Compound  Symmetry  Method  Result  observed
BaSbZr  No. 129  r²SCAN  D_calc 5.71 g/cm^3; E_coh 4.26 eV per atom; total density of states (TDOS) at E_F 0.358 per eV per atom  -
Cs2Rh3RuSb4  No. 21  r²SCAN+rVV10  D_calc 6.98 g/cm^3; E_coh 4.18 eV per atom; total density of states (TDOS) at E_F 0.228 per eV per atom  -
Al2GeNi2Pt  No. 123  r²SCAN  D_calc 9.44 g/cm^3; E_hull (compound itself excluded from the hull) 137 meV atom⁻¹; E_coh 4.89 eV per atom; total density of states (TDOS) at E_F 0.32 per eV per atom  -
Ba7LaO8  Fm-3m  r²SCAN+rVV10  D_calc 6.28 g/cm^3; E_hull (compound itself excluded from the hull) 14 meV atom⁻¹; E_coh 5.54 eV per atom; total density of states (TDOS) at E_F 0.17 per eV per atom  -
Lu4Te5  No. 87  r²SCAN  D_calc 8.25 g/cm^3; E_hull (compound itself excluded from the hull) 17 meV atom⁻¹; E_coh 4.63 eV per atom; total density of states (TDOS) at E_F 0.35 per eV per atom  -
Al2Ge5O13  No. 2  r²SCAN+rVV10  D_calc 5.69 g/cm^3; E_hull (compound itself excluded from the hull) 21 meV atom⁻¹; E_coh 5.49 eV per atom  -
CaSnSe2  I41/amd  r²SCAN+rVV10  D_calc 4.97 g/cm^3; E_hull (compound itself excluded from the hull) 30 meV atom⁻¹; E_coh 4.15 eV per atom  -
GaNi2Si3  No. 160  r²SCAN  D_calc 5.64 g/cm^3; E_hull (compound itself excluded from the hull) -4 meV atom⁻¹; E_coh 4.73 eV per atom; total density of states (TDOS) at E_F 0.16 per eV per atom  -
B12In2Ti7  No. 187  r²SCAN  D_calc 5.32 g/cm^3; E_hull (compound itself excluded from the hull) 20 meV atom⁻¹; E_coh 6.30 eV per atom; total density of states (TDOS) at E_F 0.19 per eV per atom  -
CrGaS3  No. 159  r²SCAN+rVV10  D_calc 3.64 g/cm^3; E_hull (compound itself excluded from the hull) 31 meV atom⁻¹; E_coh 4.12 eV per atom  -
Al2AsCs2NaSe3  No. 62  r²SCAN+rVV10  D_calc 3.94 g/cm^3; E_hull (compound itself excluded from the hull) 43 meV atom⁻¹; E_coh 3.54 eV per atom  -
InS2Ti  No. 166  r²SCAN  D_calc 4.41 g/cm^3; E_hull (compound itself excluded from the hull) 19 meV atom⁻¹; E_coh 4.43 eV per atom; total density of states (TDOS) at E_F 0.53 per eV per atom  -
Al15As4Li11Mg6S20Se8  No. 111  r²SCAN  D_calc 2.64 g/cm^3; E_hull (compound itself excluded from the hull) 30 meV atom⁻¹; E_coh 4.02 eV per atom  -
BMn2Pt6  No. 225  r²SCAN  D_calc 16.35 g/cm^3; E_hull (compound itself excluded from the hull) -30 meV atom⁻¹; E_coh 5.73 eV per atom; total density of states (TDOS) at E_F 0.41 per eV per atom  -
O4Sr2Ta  No. 139  r²SCAN+rVV10  D_calc 6.91 g/cm^3; E_hull (compound itself excluded from the hull) 82 meV atom⁻¹; E_coh 6.50 eV per atom; total density of states (TDOS) at E_F 0.27 per eV per atom  -
Bi3O18SbSr8  No. 2  r²SCAN  D_calc 6.34 g/cm^3; E_hull (compound itself excluded from the hull) 11 meV atom⁻¹; E_coh 4.77 eV per atom  -
C18HgSi17Ta36  No. 187  r²SCAN  D_calc 12.37 g/cm^3; E_coh 7.54 eV per atom; total density of states (TDOS) at E_F 0.282 per eV per atom  -
Ta9Zn2  No. 2  r²SCAN  D_calc 15.30 g/cm^3; E_hull (compound itself excluded from the hull) 86 meV atom⁻¹; E_coh 6.75 eV per atom; total density of states (TDOS) at E_F 0.98 per eV per atom  -
Zr15Co13Bi15  R3m  r²SCAN  D_calc 9.95 g/cm^3; E_hull (compound itself excluded from the hull) 11 meV atom⁻¹; E_coh 4.62 eV per atom; total density of states (TDOS) at E_F 0.04 per eV per atom  -
B7F2N5O2  No. 4  r²SCAN+rVV10  D_calc 2.24 g/cm^3; E_coh 6.63 eV per atom  -
magnesium chromate  No. 12  r²SCAN  D_calc 3.15 g/cm^3; E_hull (compound itself excluded from the hull) 14 meV atom⁻¹; E_coh 5.02 eV per atom  -
cesium tungstate  No. 63  r²SCAN+rVV10  D_calc 5.01 g/cm^3; E_coh 5.37 eV per atom  -
GdPSi62  No. 160  r²SCAN  D_calc 2.45 g/cm^3; E_hull (compound itself excluded from the hull) 78 meV atom⁻¹; E_coh 4.62 eV per atom  -
As5P3PdPt3  No. 146  r²SCAN  D_calc 9.33 g/cm^3; E_hull (compound itself excluded from the hull) 33 meV atom⁻¹; E_coh 4.38 eV per atom  -
Hf6SbN2  C2221  r²SCAN  D_calc 12.89 g/cm^3; E_coh 6.65 eV per atom; total density of states (TDOS) at E_F 0.293 per eV per atom  -
B4C2SrTh  No. 166  r²SCAN  D_calc 6.24 g/cm^3; E_hull (compound itself excluded from the hull) 66 meV atom⁻¹; E_coh 6.39 eV per atom; total density of states (TDOS) at E_F 0.23 per eV per atom  -
Sc4SeS4  C2221  r²SCAN  D_calc 3.49 g/cm^3; E_hull (compound itself excluded from the hull) 64 meV atom⁻¹; E_coh 5.49 eV per atom; total density of states (TDOS) at E_F 0.32 per eV per atom  -
Ba2Mg2Zn2B3As4N3  P-1  r²SCAN  D_calc 4.38 g/cm^3; E_hull (compound itself excluded from the hull) 58 meV atom⁻¹; E_coh 4.51 eV per atom  -
Sr3(BO3)P  P63/mmc  r²SCAN  D_calc 3.83 g/cm^3; E_coh 5.51 eV per atom  -
BPd3  No. 63  r²SCAN  D_calc 10.16 g/cm^3; E_hull (compound itself excluded from the hull) 100 meV atom⁻¹; E_coh 4.78 eV per atom; total density of states (TDOS) at E_F 0.34 per eV per atom  BPd3 (Pnma): density 10.925 g/cm³ (X-ray)
Cu4O3  No. 141  r²SCAN  D_calc 6.06 g/cm^3; E_hull (compound itself excluded from the hull) 13 meV atom⁻¹; E_coh 4.09 eV per atom  density 6.04 g/cm³ (paramelaconite, tetragonal)
Ti9C8As2  P-3m1  PBEsol  D_calc 5.10 g/cm^3; E_hull (compound itself excluded from the hull) 44 meV atom⁻¹; total density of states (TDOS) at E_F 0.23 per eV per atom  -